Computed values

Crystal & Space group & Case & Theory & Remark & Result \\
\hline
rhombohedral In$_2$Sc$_5$YN$_8$ & R3m & silicon at the nitrogen position (Si$_{\mathrm{N}}$) (site 7 of 8), site fraction 1/24 & HSE03 & - & theoretical widest band gap in the vicinity of the Fermi level 0.522 eV; theoretical gap between the highest occupied and lowest unoccupied levels 0.522 eV; net spin magnetic moment per cell 1 μ_B; maximum spin magnetic moment on a single atom 0.185 μ_B \\
Ca2Be4As3P & P1 & neutral P-on-As antisite (site 3 of 3), 50-atom cell, from the pure elements & PBE+D3 & doubtful: it includes the strain energy of another functional's geometry & defect formation enthalpy ΔH$_f$ -0.3 eV \\
orthorhombic Ta$_3$CN$_2$ & Amm2 & - & PBEsol & - & volume 11 A^3/atom \\
orthorhombic MoW & Cmmm & (100) facet, thickness t = 9.4 Å & PBEsol & - & mean nearest-neighbour distance 2.641 angstrom; geometric slab thickness excluding atomic radii 7.573 angstrom; minimum interatomic distance 2.604 angstrom \\
monoclinic Al$_4$Co$_3$ & C2/m & (001) facet, thickness t = 9.0 Å & PBE & doubtful: it includes the strain energy of another functional's geometry & surface energy σ 1.8 J m⁻² \\
beta-GaAlO$_3$ & - & - & MACE-MPA-0 (machine-learned potential) & - & volume 10 A^3/atom \\
tetragonal Al$_2$AsPO$_8$ & I$\bar{4}$ & - & PBEsol & - & formation energy -2.4 eV atom⁻¹ \\
monoclinic Pd$_2$TeSe$_3$ & P2$_1$ & - & PET-OMat-S (machine-learned potential) & - & bulk elastic modulus 73 GPa \\